Computed values

CdO in I4/m, +3.6% uniaxial deformation along [100], cell otherwise fixed; PBEsol; theoretical minimum direct energy gap: 0.218 eV [experimental value: unstrained CdO (rock salt, Fm-3m): smallest direct gap = 2.3 eV]